First-principles data

gaseous ZnMe(OSiH3), name: methyl(siloxo)zinc | ωB97M-V//ωB97X-D3(BJ) | Zn 4s character of the excess-electron orbital in the relaxed anion: 44 % | C 2p character of the excess-electron orbital in the relaxed anion: 12 % | O 2p character of the excess-electron orbital in the relaxed anion: 5 % | C 2s character of the excess-electron orbital in the relaxed anion: 5 % | fraction of the relaxed anion's excess-electron orbital outside the occupied free-atom shells: 29 % | r_rms of the extra electron's orbital in the relaxed anion: 2.4 Å
gaseous ZnH(tBu), name: (tert-butyl)hydridozinc | ωB97M-V//ωB97X-D3(BJ) (remark: the ion is at best metastable) | Zn 4s character of the excess-electron orbital in the relaxed anion: 29 % | H 1s character of the excess-electron orbital in the relaxed anion: 13 % | C 2p character of the excess-electron orbital in the relaxed anion: 8 % | fraction of the relaxed anion's excess-electron orbital outside the occupied free-atom shells: 46 % | r_rms of the extra electron's orbital in the relaxed anion: 2.6 Å
gaseous ZnEtCl, name: chloro(ethyl)zinc | ωB97M-V//ωB97X-D3(BJ) | Zn 4s character of the excess-electron orbital in the relaxed anion: 45 % | C 2p character of the excess-electron orbital in the relaxed anion: 14 % | Cl 3p character of the excess-electron orbital in the relaxed anion: 6 % | C 2s character of the excess-electron orbital in the relaxed anion: 5 % | fraction of the relaxed anion's excess-electron orbital outside the occupied free-atom shells: 27 % | r_rms of the extra electron's orbital in the relaxed anion: 2.3 Å
gaseous ZnH(NMe2), name: (dimethylamido)hydridozinc | ωB97M-V//ωB97X-D3(BJ) (remark: the ion is at best metastable) | Zn 4s character of the excess-electron orbital in the relaxed anion: 36 % | H 1s character of the excess-electron orbital in the relaxed anion: 17 % | fraction of the relaxed anion's excess-electron orbital outside the occupied free-atom shells: 39 % | r_rms of the extra electron's orbital in the relaxed anion: 2.3 Å
gaseous ZnF(NH2), name: amidofluorozinc | ωB97M-V//ωB97X-D3(BJ) | Zn 4s character of the excess-electron orbital in the relaxed anion: 52 % | N 2p character of the excess-electron orbital in the relaxed anion: 10 % | F 2p character of the excess-electron orbital in the relaxed anion: 5 % | fraction of the relaxed anion's excess-electron orbital outside the occupied free-atom shells: 27 % | r_rms of the extra electron's orbital in the relaxed anion: 2.2 Å
gaseous Zn(NMe2)2, name: bis(dimethylamido)zinc | ωB97M-V//ωB97X-D3(BJ) (remark: the ion is at best metastable) | Zn 4s character of the excess-electron orbital in the relaxed anion: 46 % | N 2p character of the excess-electron orbital in the relaxed anion: 14 % | N 2s character of the excess-electron orbital in the relaxed anion: 6 % | fraction of the relaxed anion's excess-electron orbital outside the occupied free-atom shells: 28 % | r_rms of the extra electron's orbital in the relaxed anion: 2.3 Å
gaseous Zn(allyl)Cl, name: (allyl)chlorozinc | ωB97M-V//ωB97X-D3(BJ) | Zn 4s character of the excess-electron orbital in the relaxed anion: 47 % | C 2p character of the excess-electron orbital in the relaxed anion: 19 % | Cl 3p character of the excess-electron orbital in the relaxed anion: 7 % | fraction of the relaxed anion's excess-electron orbital outside the occupied free-atom shells: 22 % | r_rms of the extra electron's orbital in the relaxed anion: 2.4 Å
gaseous Zn(OtBu), name: (tert-butoxo)zinc | ωB97M-V//ωB97X-D3(BJ) | Zn 4s character of the excess-electron orbital in the relaxed anion: 66 % | O 2p character of the excess-electron orbital in the relaxed anion: 18 % | fraction of the relaxed anion's excess-electron orbital outside the occupied free-atom shells: 10 % | r_rms of the extra electron's orbital in the relaxed anion: 2.1 Å
gaseous ZnEtF, name: ethylfluorozinc | ωB97M-V//ωB97X-D3(BJ) (remark: the ion is at best metastable) | Zn 4s character of the excess-electron orbital in the relaxed anion: 44 % | C 2p character of the excess-electron orbital in the relaxed anion: 13 % | C 2s character of the excess-electron orbital in the relaxed anion: 5 % | fraction of the relaxed anion's excess-electron orbital outside the occupied free-atom shells: 31 % | r_rms of the extra electron's orbital in the relaxed anion: 2.4 Å
gaseous ZnEt(CF3), name: ethyl(trifluoromethyl)zinc | ωB97M-V//ωB97X-D3(BJ) | Zn 4s character of the excess-electron orbital in the relaxed anion: 40 % | C 2p character of the excess-electron orbital in the relaxed anion: 14 % | C 2s character of the excess-electron orbital in the relaxed anion: 9 % | fraction of the relaxed anion's excess-electron orbital outside the occupied free-atom shells: 33 % | r_rms of the extra electron's orbital in the relaxed anion: 2.3 Å
gaseous ZnMe(OMe), name: methoxo(methyl)zinc | ωB97M-V//ωB97X-D3(BJ) (remark: the ion is at best metastable) | Zn 4s character of the excess-electron orbital in the relaxed anion: 40 % | C 2p character of the excess-electron orbital in the relaxed anion: 10 % | C 2s character of the excess-electron orbital in the relaxed anion: 5 % | O 2p character of the excess-electron orbital in the relaxed anion: 5 % | fraction of the relaxed anion's excess-electron orbital outside the occupied free-atom shells: 36 % | r_rms of the extra electron's orbital in the relaxed anion: 2.6 Å
gaseous Zn(OEt)2, name: diethoxozinc | ωB97M-V//ωB97X-D3(BJ) | Zn 4s character of the excess-electron orbital in the relaxed anion: 54 % | O 2p character of the excess-electron orbital in the relaxed anion: 15 % | fraction of the relaxed anion's excess-electron orbital outside the occupied free-atom shells: 24 % | r_rms of the extra electron's orbital in the relaxed anion: 2.0 Å
gaseous Zn(SMe)2, name: bis(methanethiolato)zinc | ωB97M-V//ωB97X-D3(BJ) | Zn 4s character of the excess-electron orbital in the relaxed anion: 46 % | S 3p character of the excess-electron orbital in the relaxed anion: 24 % | fraction of the relaxed anion's excess-electron orbital outside the occupied free-atom shells: 24 % | r_rms of the extra electron's orbital in the relaxed anion: 2.3 Å
gaseous ZnMe(NSi2H6), name: (disilylamido)(methyl)zinc | ωB97M-V//ωB97X-D3(BJ) | Zn 4s character of the excess-electron orbital in the relaxed anion: 44 % | C 2p character of the excess-electron orbital in the relaxed anion: 11 % | Si 3p character of the excess-electron orbital in the relaxed anion: 4 % | C 2s character of the excess-electron orbital in the relaxed anion: 4 % | N 2p character of the excess-electron orbital in the relaxed anion: 4 % | fraction of the relaxed anion's excess-electron orbital outside the occupied free-atom shells: 27 %
gaseous ZnF(OH), name: fluoro(hydroxo)zinc | ωB97M-V//ωB97X-D3(BJ) | Zn 4s character of the excess-electron orbital in the relaxed anion: 59 % | O 2p character of the excess-electron orbital in the relaxed anion: 8 % | F 2p character of the excess-electron orbital in the relaxed anion: 6 % | fraction of the relaxed anion's excess-electron orbital outside the occupied free-atom shells: 23 % | r_rms of the extra electron's orbital in the relaxed anion: 2.0 Å
gaseous ZnMe(CH2Ph), name: (benzyl)(methyl)zinc | ωB97M-V//ωB97X-D3(BJ) (remark: the ion is at best metastable) | Zn 4s character of the excess-electron orbital in the relaxed anion: 34 % | C 2p character of the excess-electron orbital in the relaxed anion: 18 % | C 2s character of the excess-electron orbital in the relaxed anion: 6 % | fraction of the relaxed anion's excess-electron orbital outside the occupied free-atom shells: 39 % | r_rms of the extra electron's orbital in the relaxed anion: 2.9 Å
gaseous ZnMePh, name: methyl(phenyl)zinc | ωB97M-V//ωB97X-D3(BJ) (remark: the ion is at best metastable) | Zn 4s character of the excess-electron orbital in the relaxed anion: 36 % | C 2p character of the excess-electron orbital in the relaxed anion: 12 % | C 2s character of the excess-electron orbital in the relaxed anion: 8 % | fraction of the relaxed anion's excess-electron orbital outside the occupied free-atom shells: 42 % | r_rms of the extra electron's orbital in the relaxed anion: 2.7 Å